First-principles data

At the r2SCAN+rVV10 on r2SCAN geometries level, one impact of a neutral 35 eV Ar atom on bare a-Al2O3 surface (impinging along the normal, 0.1 Å off the middle of the widest gap between top atoms, lateral distances 0.60 Å to O sitting 1.6 Å below the top and 1.78 Å to Al sitting 1.7 Å below the top, 0 K slab, when the force on the projectile peaks) (remark: not checked against measurements; one trajectory, not a mean; a learned potential made the glass) shows an E_pot − E_pot(slab at rest, projectile at ∞) of 10.68 eV.
According to r2SCAN meta-GGA, one impact of a neutral 25 eV He atom on pristine tungsten (100) surface (normal incidence, impact line 1.21 Å from one top W atom and 1.58 Å from another top W atom, slab at 0 K, at peak force on the projectile) (remark: not checked against measurements; one trajectory, not a mean) has an E_pot − E_pot(slab at rest, projectile at ∞) of 21.23 eV.